Computed values

La2Pd3InSi4 (P-4m2), neutral missing silicon atom (site 3 of 3), 30-atom supercell by rMS-RPBEl → mean density of states in a window of roughly ±0.4 eV centred on E_F 0.385 states/eV per atom